Calculated properties

Compound & Symmetry & Case & Functional & Remark & Result & experiment \\
\hline
hexagonal zinc sulfide & - & applied [0001]–[1-100] shear of +1.5% & r2SCAN meta-GGA & - & lowest optical phonon at the zone centre (negative if imaginary) 71.90 cm⁻¹; mean electronic relative permittivity 5.382; long-wavelength refractive index (mean over directions) 2.320 & unstrained ZnS (phase not stated): electronic permittivity 5.2 (optical dielectric constant), refractive index 2.356 (298 K) \\
Cu3TaSeS2Te & Cm & - & r2SCAN+D3(BJ) & doubtful & mean electron mass 1.06 m_e & - \\